Computed values

low-density a-InGaZnO4 model with ρ = 4.75 g·cm⁻³, O atom (bonded to 2 In and 1 Ga; 3.33 Å from the defect) at interstitial H (charge -1; as a hydroxyl; nearest metals Zn at 2.5 Å, In at 2.8 Å, Ga at 2.9 Å, In at 2.9 Å and Ga at 3.5 Å)
functional: r2SCAN
remark: such values missed their lab check; a learned potential made the glass; it may ionize in a larger cell; metals trap two of the electrons, and in HSE06 such forms are almost never as stable as charge +1; includes a lasting rearrangement of the glass
¹⁷O quadrupole coupling constant (C_Q): 5.14 MHz
asymmetry ηQ of the quadrupole coupling tensor: 0.38